crystal, symmetry, case, functional, remark, result
PbSrSn2O6, P-6m2, at 3 GPa, r2SCAN, -, change in cell volume -3.422 %
Ga3AlO6, R3, +1% biaxial strain in the (0001) plane, PBE, -, harmonic mean of the directional hole effective masses 1.623 mₑ; E_strain 2.456 meV per atom; mean in-plane stress σ_∥ (positive = tensile) 4.404 GPa
Hg3Zn3S5Se, P3m1, "+2% biaxial strain in the (0001) plane, other dimensions held", PBEsol, -, average nearest-neighbour interatomic distance 2.432 Å; minimum first-shell coordination distance d_min of Se 2.462 Å; distance from selenium to the furthest atom in its first coordination sphere 2.627 Å
Ba2Ca2MnF10, C2/m, -, PBE+U, -, net spin moment 0.0 μ_B/atom
WMoTe4, P-3m1, -2% uniaxial strain along [0001], rev-vdW-DF2, -, atomic volume 25 A^3/atom
Pt3Cu, Pmmm, -1.2% uniaxial strain along [001], PBE, doubtful, mean strain normal to the load axis 0.416 %
CsPbBr2Cl, P4/mmm, +1% biaxial strain in the (110) plane, AM05, -, minimum optical phonon frequency ω_min at the Γ point (imaginary modes negative) -38.66 cm⁻¹
InGaAsSb, R3m, +1% biaxial strain in the (10-10) plane, PBE, doubtful: it includes the strain energy of another functional's geometry, E_strain -3.751 meV per atom